With GGA-PBE, we obtain for a 2D slab of Sn3Se4S2 (+2% in-plane uniaxial strain perpendicular to the shortest lattice vector) an average electron effective mass of 0.36 m_e.

Calculations on ZnP4 (zinc tetraphosphide) (space group P41212, no. 92) (uniaxial strain ∥ [100]: -1.2%) with GGA-PBEsol (remark: doubtful) yield an average electron effective mass of 0.72 m_e.

With GGA-PBE, we obtain for MgCdSn2O6 (space group R3) (-1% biaxial strain in the (0001) plane) a strain along the (0001) plane normal of 0.827 %.

With HSE06@PBE, we obtain for a 2D slab of Ga4N3Cl3 (uniaxial ε = -1% along the shortest lattice translation) (remark: doubtful) an electron affinity χ of 3.72 eV.

With GGA-PBE, we obtain for TiMo2NiGe8 (space group Pm) a minimum first-shell coordination distance d_min of Ti of 2.617 Å and a largest Ti–ligand distance in the first coordination shell of 2.755 Å.

Calculations on NbMo2N3 (space group P63/mmc, no. 194) with PET-MAD-S 1.6 (machine-learned potential) yield a Hill shear modulus of 181.8 GPa, a VRH Young's modulus of 453.6 GPa, a ΔE relative to the P-3m1 configuration of -0.805 meV/atom, a Poisson's ratio νH in the Hill approximation of 0.247, a longitudinal sound velocity vl (polycrystalline) of 7.845 km s⁻¹ and a polycrystalline transverse sound velocity of 4.546 km s⁻¹.

With GGA-PBEsol, we obtain for Mn2TiO4 (manganese orthotitanate) (space group Fd-3m, no. 227) (at the lattice parameters of Fe2TiO4) (remark: doubtful) a maximum site-projected spin moment of 4.263 Bohr magnetons. When unstrained Mn2TiO4 (α, P4122) is measured, the ordered moment is 4.9 μB (for Mn, Mn I site, neutron diffraction).

Calculations on Al3In (space group Pm-3m, no. 221) ((111) in-plane biaxial strain of +0.75%) with GGA-PBE (remark: without LO-TO splitting) yield a top zone-centre optical mode of 235 1/cm.